{"formula": "In3AuCa", "sg": "I4mm, No. 107", "xc": "r2SCAN", "volume [Å3/atom]": 25}